Simulation summary

| compound | space group | functional | result |
|---|---|---|---|
| Pt4Au5 | I4/mmm, tetragonal | the Boltzmann equation for a metal (on r2SCAN's electron-phonon coupling, with PBEsol's spin-orbit correction) | electron MFP at 300 K 15.9 nm; phonon-limited electrical resistivity at 300 K 7.73 μΩ-cm; 300 K resistivity of 8-nm-wide square nanowires from r2SCAN, corrected for spin-orbit interaction where applicable 21.2 μΩ-cm; Drude momentum relaxation time of electrons at 300 K in r2SCAN, with any spin-orbit coupling correction included 24.0 fs; ρ_max/ρ_min over directions (r2SCAN, SOC-corrected where applicable) 1.14; phonon-limited resistivity at 300 K along the most conductive direction (r2SCAN, with any spin-orbit correction) 7.12 μΩ-cm |
| half-Heusler MgPdSb | F-43m | the Boltzmann equation for a metal (on r2SCAN's electron-phonon coupling, with PBEsol's spin-orbit correction) | electron MFP at 300 K 11.2 nm; phonon-limited electrical resistivity at 300 K (r2SCAN, including any spin-orbit correction) 11.23 μΩ-cm; 300 K resistivity of 8-nm-wide square nanowires from r2SCAN, corrected for spin-orbit interaction where applicable 23.6 μΩ-cm; Drude momentum relaxation time of electrons at 300 K in r2SCAN, with any spin-orbit coupling correction included 11.9 fs; ρ_max/ρ_min over directions (r2SCAN, SOC-corrected where applicable) 1.00; phonon-limited resistivity at 300 K along the most conductive direction (r2SCAN, with any spin-orbit correction) 11.23 μΩ-cm |